Computed values

| Crystal | Case | Theory | Remark | Result |
|---|---|---|---|---|
| Ni_Ti defect at a depth of 4.5 Å in Si-terminated C49-TiSi₂(021) | a < c < b, off-site Ni after relaxation | RPBE on rescaled rev-vdW-DF2 geometries | the same calculation in rev-vdW-DF2 missed its lab check on pure metals; the real surface would probably be partly covered by its own adatoms | substitution energy (Ni taken from ferromagnetic solid Ni, Ti returned to solid Ti) 2.34 eV |
| substitutional I at a site 4.4 Å below the Ru(101̄1) surface | - | RPBE on rescaled rev-vdW-DF2 geometries | the same calculation in rev-vdW-DF2 missed its lab check on pure metals | substitution energy (I taken from gaseous HI minus ½ H2, Ru returned to solid Ru) 4.10 eV |
| one As atom filling a single Ti vacancy 0.4 Å beneath the Si/Ti-terminated (210) facet of TiSi | lattice parameters b < c < a | BEEF-vdW on rescaled rev-vdW-DF2 geometries | the same calculation in rev-vdW-DF2 missed its lab check on pure metals | substitution energy (As taken from gaseous AsH3 minus 3/2 H2, Ti returned to solid Ti) 1.26 eV; segregation energy (from the like site 5.1 Å deep, negative if this site is favored) -2.00 eV |
| Sn in place of one Si atom 2.7 Å below the Si-terminated hexagonal MoSi2(10-11) surface | - | r²SCAN+rVV10 on rescaled rev-vdW-DF2 geometries | the same calculation in rev-vdW-DF2 missed its lab check on pure metals | substitution energy (Sn taken from solid α-Sn, Si returned to solid Si) 1.94 eV; segregation energy (from the like site 4.5 Å deep, negative if this site is favored) -0.17 eV |